Calculations on a Ga atom (with a share of the trapped electrons; neighbours O at 1.88 and 2.14 Å; H at 1.61 Å; nearest metal Zn at 2.46 Å; 1.19 Å from the defect) at an O vacancy with one H 2.2 Å away (charge -1; as H on metal; the missing O was bonded to 2 Ga and 1 Zn; the metals nearest to the vacant site are Ga at 1.2 Å, Zn at 1.9 Å, Ga at 2.4 Å, Ga at 2.7 Å and Zn at 3.1 Å) in amorphous Ga-Zn oxide (Ga:Zn = 2:1) with r2SCAN meta-GGA (remark: such values missed their lab check; a learned potential made the glass; metals trap two of the electrons; the sign means little, as η is near 1) yield a ⁷¹Ga quadrupole coupling C_Q (eQV_zz/h) of -41.8 MHz and a quadrupolar asymmetry parameter η_Q of 0.90.